Simulation summary

ordered Cs₀.₅Na₀.₅MgBi (P4mm, No. 99); PBEsol; bulk modulus 17 GPa